When CsLaTe4 (space group P4/nbm) is calculated with PBE, the calculated smallest direct band-gap energy Eg,dir is 1.13 eV.
We ran r2SCAN+rVV10 on TlGa4AsP4 (space group R3m) and found that its D_calc is 5.19 g/cm3, its energy relative to competing phases is 96 meV per atom and its energy of cohesion is 3.49 eV/atom.
When Cs2NaGaBr6 (space group Fm-3m) is calculated with r2SCAN, the average volume per atom is 33 A^3/atom.
We ran PBE on Ca2CrF6 (calcium chromium fluoride) (space group Cmmm) and found that its D_calc is 3.20 g/cm3, its energy relative to competing phases is 64 meV per atom and its energy of cohesion is 5.00 eV/atom.
When intermetallic La4Mg4Pb5 (space group I4/mmm) is calculated with r2SCAN, the net spin moment is 0.0 μB/atom.
When Y2FeSbO7 (space group Imma) is calculated with PBEsol+DMFT at 600 K, the share of the density of states projected onto magnetic ions at the poorer edge of that gap is 7 %.
We ran r2SCAN+rVV10 on CsAg2ICl2 (space group P21/m) and found that its ΔEf is -1.1 eV/atom.
We ran PBE on K2LaAuTe3 (space group P63/mmc) and found that its ΔEf is -1.1 eV/atom.
When cubic perovskite CsCaBr3 (space group Pm-3m) is calculated with r2SCAN, the average volume per atom is 37 A^3/atom.
When HfNbGe (hafnium niobium germanide) (space group I4/mmm) is calculated with r2SCAN, the shear modulus G is 68 GPa and the elastic modulus (E) is 178 GPa.
We ran r2SCAN+rVV10 on Li5BO4 (space group Cmcm) and found that its D_calc is 2.31 g/cm3, its energy relative to competing phases is 45 meV per atom and its energy of cohesion is 4.85 eV/atom.
We ran DD-r2SCANH with spin-orbit coupling on NaAcO2 (sodium actinium oxide) (space group C2/c) and found that its DD-r2SCANH minimum direct gap minus fundamental gap is 0.18 eV.